1. clean Si(001)-2×1, band of the As-H stretch of AsH2 bonded to Ge (the lower in wavenumber of 2 such; one mode per cell) at the reacting site after the step AsH3(g) → AsH2* + H* (at neighbouring atoms of two dimers in one row (bare Ge and bare Ge)), 2.4 nm² cell: r2SCAN+rVV10 (remark: not checked against measurements; this method's intensities are noisy on Si and Ge, and weak ones by twofold or more; the product may have lower forms) infrared intensity per cell for polarization perpendicular to the surface 1.6 km/mol
2. clean TiN(100) surface, (1-ethyl-1,4-cyclohexadiene)(ethylbenzene)ruthenium adsorbed on a full inhibitor layer of acetylacetone (enol) (bound by Hacac → C5H7O2* + ½ H2; 3.4 per nm²), less one molecule per cell,, A = 1.78 nm² per cell: r2SCAN+rVV10 (remark: not checked against measurements; its electronic state is in doubt) molecular E_ads, negative for exothermic adsorption -0.71 eV
3. amorphous 2:1:2 indium-gallium-zinc oxide, O atom (bonded to 2 In and 2 Ga; 2.83 Å from the defect) at an O vacancy holding two H (charge 0; as two H on metals; the missing O was bonded to 1 In, 1 Ga and 2 Zn; nearest metals Zn at 2.0 Å, Zn at 2.0 Å, Ga at 2.5 Å, In at 2.8 Å and Zn at 3.1 Å): DFT-r2SCAN (remark: such values missed their lab check; a learned potential made the glass; includes a lasting rearrangement of the glass) ¹⁷O quadrupolar coupling constant C_Q -2.48 MHz, asymmetry parameter η of the electric field gradient tensor 0.21
4. PF₂O* → PF₂* + O* on Rh(111): harmonic transition-state theory on RPBE//rev-vdW-DF2 200 °C forward rate constant, log10(k/s⁻¹) -4.0, 300 °C forward rate constant, log10(k/s⁻¹) -1.1, 400 °C forward rate constant, log10(k/s⁻¹) 0.9, log10 kb (s⁻¹ per site, unit coverages) at 300 °C 2.0